Simulation summary

Crystal & Space group & Case & Functional & Remark & Result \\
\hline
wurtzite GaN & P63mc & Li on Ga's site next to S on N's site, net spin 2 μB at charge +1 and 1 μB at charge 0 & HISS & such values missed their lab check & lattice relaxation energy in charge state +1, starting from the relaxed structure of charge state 0 0.75 eV; dimensionless Huang–Rhys coupling constant S for the defect relaxing in charge state +1 from its charge 0 geometry 18; accepting-mode phonon energy ħΩ for charge state +1, along the +1/0 configuration coordinate 36 meV; lattice relaxation energy in charge state 0, starting from the relaxed structure of charge state +1 0.84 eV; dimensionless Huang–Rhys coupling constant S for the defect relaxing in charge state 0 from its charge +1 geometry 19; accepting-mode phonon energy ħΩ for charge state 0, along the +1/0 configuration coordinate 41 meV \\
c-silicon & - & Sb substitutional adjacent to a native Si interstitial ($\mathrm{Sb_{Si}}$–$\mathrm{Si_{i}}$), net spin 0 μB at charge +1 and 1 μB at charge 0, in a metastable form at charge +1 and 0 & r2SCAN meta-GGA & such values missed their lab check & lattice relaxation energy in charge state +1, starting from the relaxed structure of charge state 0 0.06 eV; dimensionless Huang–Rhys coupling constant S for the defect relaxing in charge state +1 from its charge 0 geometry 3.3; accepting-mode phonon energy ħΩ for charge state +1, along the +1/0 configuration coordinate 19 meV; lattice relaxation energy in charge state 0, starting from the relaxed structure of charge state +1 0.06 eV; dimensionless Huang–Rhys coupling constant S for the defect relaxing in charge state 0 from its charge +1 geometry 3.0; accepting-mode phonon energy ħΩ for charge state 0, along the +1/0 configuration coordinate 19 meV \\
4H-silicon carbide & - & Mg incorporated on the Si sublattice adjacent to antisite Si on the C sublattice ($\mathrm{Mg_{Si}}$–$\mathrm{Si_{C}}$), on the quasi-cubic site of C and the quasi-cubic site of Si, net spin 1 μB at charge +1 and 0 μB at charge 0, in a metastable form at charge +1 & HSE06 hybrid DFT & one charge is never the lowest (negative U); such values missed their lab check & lattice relaxation energy in charge state +1, starting from the relaxed structure of charge state 0 0.26 eV; dimensionless Huang–Rhys coupling constant S for the defect relaxing in charge state +1 from its charge 0 geometry 10; accepting-mode phonon energy ħΩ for charge state +1, along the +1/0 configuration coordinate 18 meV; lattice relaxation energy in charge state 0, starting from the relaxed structure of charge state +1 0.51 eV; dimensionless Huang–Rhys coupling constant S for the defect relaxing in charge state 0 from its charge +1 geometry 16; accepting-mode phonon energy ħΩ for charge state 0, along the +1/0 configuration coordinate 27 meV \\
zincite (zinc(II) oxide) & - & Ga incorporated on the Zn sublattice adjacent to an O-site vacancy ($\mathrm{Ga_{Zn}}$–$\mathrm{V_{O}}$), net spin 1 μB at charge +2 and 0 μB at charge +1 & r2SCAN meta-GGA & one charge is never the lowest (negative U); the pair isn't bound at some charges; one charge would lose its carrier to a band; from an extrapolated curve; such values missed their lab check & lattice relaxation energy in charge state +2, starting from the relaxed structure of charge state +1 0.83 eV; dimensionless Huang–Rhys coupling constant S for the defect relaxing in charge state +2 from its charge +1 geometry 54 \\